We ran DFT-PBEsol on Ag3 Au1 Cu2 Sn2 (Pm, No. 6) and found that its density of states within about 0.2 eV of the Fermi level is 0.266 states/eV per atom.